compound & symmetry & case & method & remark & vertical emission energy for radiative capture of an electron by the defect in charge state +2 [eV] & vertical photoionisation energy for hole release from charge state +2 [eV] \\
\hline
wurtzite GaN & P63mc & Fe on Ga's site next to interstitial N, net spin 4 μB at charge +2 and 3 μB at charge +1 & HSE & may be a broken-symmetry spin state; such energies were too low in their lab check & 1.75 & 1.46 \\